Calculated properties

* Ta3WO8 (P2/m): SevenNet-l3i5 (machine-learned potential) (remark: doubtful: it relaxed to a cell whose proportions differ from the given one's by over 8%; without LO-TO splitting) ω<sub>max</sub>(Γ) 805 cm⁻¹
* Ce3ZrO8 (C2/m): PBEsol (remark: without LO-TO splitting) ω<sub>max</sub>(Γ) 576 cm⁻¹